First-principles data

Q: What does r2SCAN+rVV10 give for calcium and tantalum co-doped tetragonal-phase HfO2 (P42/nmc), at 3.12% and 6.25% of cation sites, respectively (stress-free, one quasi-random Hf29Ta2CaO64 cell) (remark: the tetragonal cell is distorted, and is tetragonal only on average)?
A: The mean Bader charge on Ta atoms is 3.03 e, the mean Bader charge on Hf atoms is 2.74 e, the mean Bader charge on Ca atoms is 1.59 e and the mean Bader charge on O atoms is -1.36 e.